Computed values

G0W0@r2SCAN (with r2SCAN's spin-orbit coupling added) predicts that AsSe2Te (P1) has a calculated minimum direct band gap (G0W0+SOC) of 1.86 eV and a calculated E_g,dir − E_g (G0W0+SOC) of 0.30 eV.
G0W0@r2SCAN (with r2SCAN's spin-orbit coupling added) predicts that ordered CdTe0.75Se0.25 (Pmm2) has a calculated minimum direct band gap (G0W0+SOC) of 1.39 eV and a calculated E_g,dir − E_g (G0W0+SOC) of 0.00 eV.
G0W0@r2SCAN (with r2SCAN's spin-orbit coupling added) predicts that AuLiS (Fddd) has a calculated minimum direct band gap (G0W0+SOC) of 2.14 eV and a calculated E_g,dir − E_g (G0W0+SOC) of 0.00 eV.
G0W0@r2SCAN (with r2SCAN's spin-orbit coupling added) gives chalcopyrite silver aluminum sulfide (I-42d) a calculated minimum direct band gap (G0W0+SOC) of 3.44 eV and a calculated E_g,dir − E_g (G0W0+SOC) of 0.00 eV.
G0W0@r2SCAN (with r2SCAN's spin-orbit coupling added) predicts that Ga3SiCN3 (Pm) has a calculated minimum direct band gap (G0W0+SOC) of 4.16 eV and a calculated E_g,dir − E_g (G0W0+SOC) of 0.00 eV.
G0W0@r2SCAN (with r2SCAN's spin-orbit coupling added) predicts that BaKO4V (Pnma) has a calculated minimum direct band gap (G0W0+SOC) of 6.70 eV and a calculated E_g,dir − E_g (G0W0+SOC) of 0.02 eV.
G0W0@r2SCAN (with r2SCAN's spin-orbit coupling added) gives Ag2AlTe4Tl (I-4) a calculated minimum direct band gap (G0W0+SOC) of 0.71 eV and a calculated E_g,dir − E_g (G0W0+SOC) of 0.00 eV.
G0W0@r2SCAN (with r2SCAN's spin-orbit coupling added) predicts that As4Ga2Sr3 (C2/c) has a calculated minimum direct band gap (G0W0+SOC) of 1.70 eV and a calculated E_g,dir − E_g (G0W0+SOC) of 0.10 eV.
G0W0@r2SCAN (with r2SCAN's spin-orbit coupling added) predicts that In4Se8Sn (I-4) has a calculated minimum direct band gap (G0W0+SOC) of 1.79 eV and a calculated E_g,dir − E_g (G0W0+SOC) of 0.00 eV.
G0W0@r2SCAN (with r2SCAN's spin-orbit coupling added) predicts that YSbSe3 (P21/m) has a calculated minimum direct band gap (G0W0+SOC) of 1.98 eV and a calculated E_g,dir − E_g (G0W0+SOC) of 0.37 eV.
G0W0@r2SCAN (with r2SCAN's spin-orbit coupling added) predicts that Ga2O6Sr3 (R-3) has a calculated minimum direct band gap (G0W0+SOC) of 5.30 eV and a calculated E_g,dir − E_g (G0W0+SOC) of 0.00 eV.
G0W0@r2SCAN (with r2SCAN's spin-orbit coupling added) predicts that BeTe2Zn (I-42d) has a calculated minimum direct band gap (G0W0+SOC) of 2.94 eV and a calculated E_g,dir − E_g (G0W0+SOC) of 0.06 eV.